Task: estimate the LDA result for RbNaS (P4/nmm) (+1% uniaxial strain along [001], other dimensions held).
Answer: strain energy E$_s$ 0.321 meV per atom and uniaxial normal stress (compression negative) 0.389 GPa

Task: estimate the LDA result for LaInO$_3$ (P6$_3$/mmc) (uniaxial strain ∥ [11$\bar{2}$0]: -1%).
Answer: strain energy E$_s$ 0.709 meV per atom and uniaxial normal stress (compression negative) -1.419 GPa

Task: estimate the PET-OMat-S (machine-learned potential) result for RuPSe (P2$_1$/c) (biaxially strained by +1.5% in the (001) plane).
Answer: strain energy E$_s$ 8.720 meV per atom and ⟨σ$_∥$⟩ (tension positive) 5.363 GPa

Task: estimate the PBEsol+U result for Zn$_3$S$_2$Se (R3m) (biaxially strained by +4.5% in the (0001) plane).
Answer: strain energy E$_s$ 33.24 meV per atom and ⟨σ$_∥$⟩ (tension positive) 5.762 GPa

Q: What does CHGNet 0.3.0 (machine-learned potential) give for Ruddlesden-Popper Ba$_2$SnO$_4$ ([001]–[100] shear strain: +1.5%)?
A: The strain energy E$_s$ is 0.392 meV per atom and the σ$_{shear}$ is 0.500 GPa.

Q: What does HISS+SOC give for ordered Sn$_{0.125}$Ge$_{0.625}$Si$_{0.25}$ (Cmm2) ((001) biaxial strain, ε$_∥$ = +4.5%, ε$_⊥$ = 0)?
A: The strain energy E$_s$ is 49.63 meV per atom and the ⟨σ$_∥$⟩ (tension positive) is 6.926 GPa.

Q: What does PET-OMAD-S+D3(BJ) (machine-learned potential) give for Na$_2$Bi$_2$O$_2$SSe (P4mm) (uniaxial strain ∥ [001]: -1.5%)?
A: The strain energy E$_s$ is 0.990 meV per atom and the uniaxial normal stress (compression negative) is -1.141 GPa.

Task: estimate the r²SCAN-L result for AlBNP (Pmm2) (-3% biaxial strain in the (010) plane) (remark: doubtful).
Answer: strain energy E$_s$ 15.30 meV per atom

Q: What does r²SCAN give for Cd$_2$OTe (I$\bar{4}$2d) (biaxially strained by +3% in the (001) plane)?
A: The strain energy E$_s$ is 4.352 meV per atom and the ⟨σ$_∥$⟩ (tension positive) is 0.914 GPa.

Task: estimate the HSE06 result for ordered Sn$_{0.5}$Ge$_{0.25}$Si$_{0.25}$ (C2) (uniaxial strain ∥ [100]: +2.4%).
Answer: strain energy E$_s$ 4.915 meV per atom and uniaxial normal stress (compression negative) 2.350 GPa

Q: What does vdW-DF2 give for ordered GaTe$_{0.25}$S$_{0.75}$ (P3m1) ((0001) biaxial strain, ε$_∥$ = -2.25%, ε$_⊥$ = 0)?
A: The strain energy E$_s$ is 8.964 meV per atom and the ⟨σ$_∥$⟩ (tension positive) is -2.377 GPa.

Task: estimate the GGA-PBEsol result for 2H-ScCuO2 (P63/mmc) (-3% uniaxial strain along [1-100]).
Answer: strain energy E$_s$ 6.437 meV per atom and uniaxial normal stress (compression negative) -5.465 GPa

Task: estimate the OFR2 result for ordered Ge$_{0.5}$SiSn$_{0.5}$PbC$_2$ (P1) (uniaxial strain ∥ [001]: -0.5%).
Answer: strain energy E$_s$ 0.311 meV per atom and uniaxial normal stress (compression negative) -1.020 GPa

Task: estimate the PBEsol+D3(BJ) result for fluorite-type SrCl2 (Fm-3m) (-1.6% uniaxial strain along [110]).
Answer: strain energy E$_s$ 0.809 meV per atom and uniaxial normal stress (compression negative) -0.553 GPa

Task: estimate the PET-OMat-S (machine-learned potential) result for Ga$_3$AlN$_3$As (P3m1) ([1$\bar{1}$00]–[11$\bar{2}$0] shear strain: +1.2%).
Answer: strain energy E$_s$ 0.352 meV per atom and σ$_{shear}$ 0.673 GPa

Q: What does r²SCAN give for SrLaO4 (Cm) (+0.75% biaxial strain in the (100) plane)?
A: The strain energy E$_s$ is 0.498 meV per atom and the ⟨σ$_∥$⟩ (tension positive) is 0.636 GPa.